compound  space group  theory  result
MgCdSSe  Pmm2  vdW-DF3-opt1  volume 25.2 Å³ per atom
Cs4Na2PAs  P-6m2  PET-MAD-S 1.6 (machine-learned potential)  formation energy -0.41 eV per atom
TiTa5Pt2  P-4m2  PBEsol+DMFT  largest lasting moment of a d shell in the paramagnet 0.076 μB; largest instantaneous moment of a d shell 1.586 μB; mass enhancement of the quasiparticles 1.014
Cd2SnSiSb4  I-42m  r2SCAN meta-GGA  density of states within about 0.2 eV of the Fermi level 0.097 states/eV per atom